Simulation summary

r²SCAN+rVV10//rev-vdW-DF2 gives the reaction Co(iPr-amd)2* → Co(CH3CH(CH3)NC(CH2)NCH(CH3)CH3)(iPr-amd)* + H* on Si-terminated CoSi2(111) precovered with 4.0 I per nm² (1.49 nm² cell, iPr-amd: N,N'-diisopropylacetamidinate) (remark: the same calculation in rev-vdW-DF2 missed its lab check on clean surfaces' barriers; may be bound too weakly, as this method favours another spin) an intrinsic activation energy of the surface step, from the adsorbed reactant of 1.85 eV.
BEEF-vdW on rev-vdW-DF2 geometries gives an ordered monolayer of the thiol C11H22S (R-SH → RS* + ½ H2, R = undec-10-enyl) on clean Ag(111) (remark: not checked against measurements; without the metal adatoms that real thiolates bind; a small difference, which magnifies errors) a reaction energy per additional molecule as coverage goes from 3.97 to 4.63 nm⁻² (negative if favourable) of -0.5 eV and a reaction energy per additional molecule as coverage goes from 4.63 to 5.56 nm⁻² (negative if favourable) of 0.3 eV.